amorphous Al2O3 with a surface fluorine density of 7.2 nm⁻², Cl atom (bonded to Al of the surface) of reacted BCl3 (split into BCl2 (on O) and Cl (on Al)), θ = 0.90 nm⁻²
functional: r2SCAN ΔSCF on r2SCAN+rVV10 geometries
remark: its lab check passed, but had no case like this; one small patch, and a learned potential made the glass; the surface is metastable, as it has a lower form; other products may be lower
core-level Cl 2p3/2 binding energy (from the vacuum level of the adsorbate-free surface, calibrated to one measured line): 205.38 eV

low quartz (silica), point defect Ga_Si, charge +1, spin 1, about C1 symmetry, nucleus: O with 2 Si at 1.59 to 1.64 Å, 2.56 Å from the atom with the most spin
functional: r2SCAN on HSE06 geometries
remark: HSE06, which gave the structure, may spread the hole too far
quadrupole coupling eQVzz/h of ¹⁷O: -4.80 MHz
net spin on the atom (in its Voronoi cell): 0.055 electrons

reaction Se(SH)2(g) + e⁻ → Se(SH)⁻(g) + SH(g)
functional: B2GP-PLYP-D3(BJ)//ωB97X-D3(BJ)
remark: not checked against measurements
thermochemical threshold energy at 0 K: 0.20 eV

aluminum arsenide (AlAs) [F-43m], (110) APB, after in-plane translation away from the ideal configuration, under 2% in-plane biaxial compression
functional: HSE06 on r2SCAN geometries
remark: not checked against measurements
fault energy: 986 mJ/m²

Ru(0001) + (2×2)-O_hcp at θ = 1/4, tetrakis(ethylmethylamido)hafnium adsorbed, 1.01 nm² supercell
functional: r2SCAN+rVV10
remark: not checked against measurements; crowded by its periodic images
molecular adsorption energy (negative if bound): -3.12 eV

gas-phase reaction SiF3(OMe) → SiHF3 + HCHO
functional: ωB97M(2)//PBE0-D3(BJ)
remark: not checked against measurements
activation enthalpy at 298 K (one step): 339.5 kJ/mol

an antiparallel bilayer of Bi2Se3 on InSe in AbbA AcBaC stacking, sites lettered from the bottom, anions in capitals, strained to a common lattice
functional: rev-vdW-DF2
remark: not checked against measurements
electrostatic potential step (vacuum above minus below): -40.0 mV

acetylacetone (enol) adsorbed on Si(110), with one H on each top Si atom, intact molecule, surface coverage 0.80 nm^-2
functional: HSE06-D3//r2SCAN+rVV10
remark: not checked against measurements; at best metastable, as a reacted form is lower in r2SCAN+rVV10
adsorption energy (negative if bound): -0.46 eV

niobium carbide (NbC) [Fm-3m], (100)-oriented surface, slab thickness 15.7 Å, 1×1 surface unit cell, geometry optimized, interplanar distance at the cut 2.24 Å, mixed Nb/C termination on both faces, uppermost C atom
functional: r²SCAN
outward displacement from the bulk site: 0.01 Å
lateral displacement from the bulk site: 0.00 Å
Bader charge: -1.71 e
shortest C-Nb distance: 2.248 Å

H at an interstitial site in low-density amorphous InGaZnO4, ρ = 5.53 g cm⁻³, avg. over sites
functional: HSE06 + transition-state theory with r2SCAN prefactors
remark: a learned potential made the glass; not checked against measurements; in r2SCAN it would probably ionise first at some sites
log10 of the lowest-barrier hop's rate per second (charge -1, H moves among the metals, at 100 °C): 0.9
log10 of the lowest-barrier hop's rate per second (charge -1, H moves among the metals, at 250 °C): 4.3
log10 of the lowest-barrier hop's rate per second (charge -1, H moves among the metals, at 400 °C): 6.3

oxygen vacancy (V_O) in amorphous indium gallium oxide with In:Ga = 1:1, avg. over sites
functional: HSE
remark: a learned potential made the glass; not checked against measurements
lowest single-hop barrier (charge +2, the vacancy moves): 0.75 eV

wurtzite-structure AlN with 16.7% of its cation sites occupied by Y, zero stress, one Al40Y8N48 special quasirandom structure (SQS)
functional: HSE
remark: not checked against measurements
lattice constant a: 3.226 Å
lattice constant c: 5.067 Å

amorphous MoO3 with an OH density of 4.1 nm⁻², as a model of native Mo oxide, reaction AcOH → OAc* + H* (by O-H scission; AcOH = acetic acid), 1.46 nm² supercell, gas pressure 10 Pa
functional: transition-state theory on ωB97M-V//r2SCAN+rVV10
remark: r2SCAN+rVV10 missed its lab check on sticking probabilities; a lower path may exist; one patch of a glass that a learned potential made; with estimated vibrations
log10 of the rate constant of the reaction from the adsorbed state in s⁻¹ (250 °C): 6.8

an extra Mg atom in amorphous SiO2 of ordinary density, built by bond switching, Fermi level at mid-gap
functional: r2SCAN+rVV10 on r2SCAN geometries
remark: not checked against measurements; the glass is a bond-switching model
most stable charge state: 2 e

gas-phase dissociative ionization e⁻ + TaEtCl → TaCl⁺ + C2H5 + 2 e⁻
functional: ωB97M-V//ωB97X-D3(BJ)
remark: not checked against measurements; a ground state's spin is unsure
thermochemical threshold energy at 0 K: 10.78 eV

beta-silicon nitride [P6_3/m], Si_N–Si_N pair, q = 0, N site (3 × Si, 1.73 Å)
functional: r²SCAN
remark: such values missed their lab check
initial-state N 1s binding-energy shift from the perfect crystal (mean over 6 atoms 3.3 Å from the defect's centre): -0.10 eV
initial-state N 1s binding-energy shift from the perfect crystal (mean over 2 atoms 4.2 Å from the defect's centre): 0.56 eV

gas-phase electron-impact dissociative ionization e + NH2Cl → NHCl⁺ + H + 2e
functional: B2GP-PLYP-D3(BJ)//ωB97X-D3(BJ)
remark: not checked against measurements; a ground state's spin is unsure
thermochemical threshold energy at 0 K: 14.22 eV

reaction of adsorbed Si2H6 with adsorbed Cl to form adsorbed SiH3SiH2 and adsorbed HCl on the Si-terminated (10-12) facet of NbSi2
functional: harmonic transition-state theory on optB88-vdW//rev-vdW-DF2
remark: the same calculation in rev-vdW-DF2 missed its lab check on barriers
log10 of the forward rate constant in s⁻¹ (200 °C, per site at unit coverages): 0.9
log10 of the forward rate constant in s⁻¹ (300 °C, per site at unit coverages): 3.1
log10 of the forward rate constant in s⁻¹ (400 °C, per site at unit coverages): 4.7
log10 of the backward rate constant in s⁻¹ (300 °C, per site at unit coverages): 9.7

gallium phosphide (GaP) [F-43m], C_Ga at the (110) APB, after shear displacement parallel to the boundary plane, starting from the ideal structure, defect charge q = +1
functional: HSE06 on r2SCAN geometries (VASP)
remark: not checked against measurements; the reference site may not be converged
segregation energy (on the site nearest the fault plane, negative if bound): -0.839 eV

antipolar orthorhombic (Pbca) ZrO2 with Ga on 12.5% of the cation sites and Nb on 12.5% of the cation sites, stress-free, one quasi-random Zr24Ga4Nb4O64 cell
functional: HSE06 on r2SCAN+rVV10 geometries
remark: not checked against measurements
energy relative to the monoclinic phase: 95.0 meV per formula unit

bare rutile SnO2(110), reaction Sn* + 2 BCl3(g) → [2 B in Sn's place, with 2 Cl adsorbed]* + SnCl4(g) at a top Sn atom (originally bonded to 5 O), 1.29 nm² cell
functional: HSE06-D3(BJ)//r2SCAN+rVV10
remark: not checked against measurements; sensitive to the slab's thickness
reaction energy of the conversion: -4.08 eV

amorphous In-Ga oxide (In:Ga = 3:1), O atom (neighbours In at 2.11 Å (which has 4 O), In at 2.19 Å (6 O), In at 2.27 Å (6 O), In at 2.45 Å (5 O); 2.59 Å from the defect) at an O vacancy (charge +2; the missing O was bonded to 3 In; nearest metals In at 2.3 Å, In at 2.5 Å, In at 2.6 Å, In at 2.6 Å and Ga at 3.5 Å)
functional: LAK with a full core hole on r2SCAN geometries
remark: such values missed their lab check; a learned potential made the glass
shift of the onset of the O K-edge absorption (relative to the same atom without the defect): -0.78 eV
shift of the centroid of the O K-edge absorption (relative to the same atom without the defect): -0.36 eV

rupture of the Ta–O linkage of TaO(OH)2-OTaO(OH)2 (a molecular model of Ta2O5) in water on attack by HO2⁻ (whose O–O linkage stays intact), pathway with the entering group first bound to the metal, at 1 M etchant with 3 more explicit waters
functional: ωB97M-V/SMD//B3LYP-D4
remark: this method missed its lab check; rough, as its top isn't a saddle; the metal has fewer neighbors than in many solids, so may react far more easily than its film; the metal may hold too few waters; ωB97M-V's barriers on metals are below measured ones; forms with a further bridge, which can be much lower, were left out
gas-phase electronic part of the Gibbs energy barrier at 25 °C: 57.2 kJ/mol
continuum solvation part of the Gibbs energy barrier at 25 °C: 23.6 kJ/mol
zero-point part of the Gibbs energy barrier at 25 °C: -11.1 kJ/mol
thermal enthalpy part of the Gibbs energy barrier at 25 °C: 2.3 kJ/mol
entropic (-TΔS) part of the Gibbs energy barrier at 25 °C: -6.6 kJ/mol

atomic O on unsupported 1L MoS2, θ = 0.72 nm⁻²
functional: r2SCAN+rVV10
shortest bond from adsorbate O to surface S: 1.47 Å